- CaAu₂Al [P6₃/mmc, No. 194], Hf incorporated on the Ca sublattice (Hf_Ca), 1 in 8: PET-OMAD-S (machine-learned potential) ΔE_sub 0.44 eV
- Ba8AuN2 [P-1], C substituting for N, 1 in 6: HSE06 ΔE_sub 3.18 eV
- Al₄Zr₂C₅ [C2/m, No. 12], Pb incorporated on the Al sublattice (Pb_Al) (site 1 of 2), 1 in 12: r2SCAN (remark: doubtful: two programs disagree under PBEsol) ΔE_sub 4.00 eV
- Co₃Ga [Fm3̄m, No. 225], Ni incorporated on the Co sublattice (Ni_Co) (next to 8 Co), 1 in 24: PBEsol ΔE_sub -0.05 eV
- LuAgTe2 [P-3m1], I substituting for Te, 1 in 18: HSE06 ΔE_sub 0.82 eV
- Cu₂NiZnTe₄ [I4̄2m, No. 121], P incorporated on the Te sublattice (P_Te), 1 in 16: MS0 (remark: doubtful: it includes the strain energy of another functional's geometry) ΔE_sub 0.87 eV
- Ag₂CuAl₂ [R3m, No. 160], Pd incorporated on the Cu sublattice (Pd_Cu), 1 in 7: r2SCAN+rVV10 ΔE_sub -1.10 eV
- Cd₈S₅SeTe₂ [Pmm2, No. 25], Cu incorporated on the Cd sublattice (Cu_Cd) (site 1 of 6), 1 in 16: HSE06 (remark: doubtful: it includes the strain energy of another functional's geometry) ΔE_sub 1.49 eV
- tau-MnAl, Fe incorporated on the Al sublattice (Fe_Al), 1 in 16: r2SCAN+rVV10 ΔE_sub 0.66 eV
- SnGe₃O₈ [C2, No. 5], Sb incorporated on the Ge sublattice (Sb_Ge) (site 2 of 2), 1 in 6: PBEsol+D3(BJ) (remark: doubtful: it includes the strain energy of another functional's geometry) ΔE_sub 2.07 eV
- stannite-type Cu₂ZnSiTe₄, Co incorporated on the Zn sublattice (Co_Zn), 1 in 4: HSE06 (remark: doubtful: it includes the strain energy of another functional's geometry) ΔE_sub 0.25 eV
- Ti₂NiB₂ [P4/mbm, No. 127], Mn incorporated on the Ni sublattice (Mn_Ni), 1 in 8: r2SCAN+rVV10 ΔE_sub 0.19 eV